Computed values

According to r2SCAN+U, triclinic Mn₂Fe₃Cr(PO₄)₆ (P1) has a volume per atom of 12 Å³ per atom.
According to DFT (r2SCAN), tetragonal MnAuZn₂ (I4̄m2) has an elastic modulus c11 of 146 GPa, an elastic modulus c12 of 85.4 GPa, an elastic modulus c13 of 105 GPa, an elastic modulus c33 of 122 GPa, an elastic modulus c44 of 56.3 GPa and an elastic modulus c66 of 32.4 GPa.
According to hybrid DFT (HSE06), Rb8O3Cl2 (C2/m) has a calculated lowest direct bandgap of 1.96 eV and a calculated E_gap with SO coupling of 1.92 eV.
At the r2SCAN+U level, CsFe(SeO4)2 (P-3m1) shows an average volume of cesium atoms by Bader partitioning of 36.2 Å³, an average volume of iron atoms by Bader partitioning of 7.4 Å³, an average volume of selenium atoms by Bader partitioning of 8.4 Å³ and an average volume of oxygen atoms by Bader partitioning of 17.1 Å³.
According to DFT (r2SCAN), monoclinic La₃Fe₂Al₃ (C2/m) (remark: metallic, and in good metals electrons carry most of the heat) has a B/G ratio of 2.08, a v_l of 4.08 km/s, a transverse speed of sound of 2.21 km/s, an average speed of sound of 2.47 km/s, a Debye temp. of 256 K and a minimum lattice contribution to the thermal conductivity of 0.58 W m⁻¹ K⁻¹.
At the r2SCAN+rVV10 level, Hf2TaTe6 (C2/m) shows a d_NN(Ta–Te) of 2.81 Å and a d_NN(Hf–Te) of 2.86 Å.
At the r2SCAN+U level, monoclinic Mn₂Ge₃O₈ (C2/m) shows a max. atomic-sphere spin moment m_s of 4.19 μ_B.
According to DFT (r2SCAN), rhombohedral CaPd₄In₂Ga (R3̄m) has a d_NN(Pd–Ga) of 2.45 Å, a d_NN(Pd–In) of 2.69 Å and a d_NN(Ca–Pd) of 3.05 Å.
At the DFT (r2SCAN) level, orthorhombic BaY₃Ru (Pmma) shows a Ba 5d partial density of states at the Fermi level per eV per Ba atom of 0.85, an Y 4d partial density of states at the Fermi level per eV per Y atom of 0.69 and a Ru 4d partial density of states at the Fermi level per eV per Ru atom of 0.22.
According to DFT (r2SCAN), Sc2FeZn3 (R-3m) has a formation energy per atom of -0.3 eV/atom.
At the r2SCAN+rVV10 level, triclinic C₂₈H₂₆N₄O₆ (P1̄) shows an average electron effective mass of 4.10 m_0.
At the DFT (r2SCAN) level, orthorhombic La₂ScGe₂ (Immm) shows a density of states at the Fermi level of 0.43 per eV per atom.